{"formula": "anatase TiO2", "sg": "I41/amd", "case": "vacancy of O next to a vacancy of Ti, in its lowest form at each charge", "xc": "DFT-HSE06", "remark": "not checked against measurements", "ΔE_form (-1% strain, uniaxial stress ∥ [100], q = -2, EF at VBM, most stable orientation) [meV]": 84}
{"formula": "rhombohedral perovskite AlLaO3", "case": "H_i-H_i complex, lowest-energy configuration for each charge state", "xc": "DFT-HSE06", "remark": "rough, as the host's stress is far from linear; it may have changed its form; not checked against measurements", "ΔE_form (-1% strain, uniaxial stress ∥ [100], q = +2, EF at VBM, most stable orientation) [meV]": 78}
{"formula": "wurtzite GaN", "sg": "P63mc", "case": "Ga on N's site, in its lowest form at each charge", "xc": "DFT-HSE06", "remark": "it may have changed its form; not checked against measurements", "ΔE_form (-1% strain, uniaxial stress ∥ [100], q = -1, EF at VBM, most stable orientation) [meV]": 0}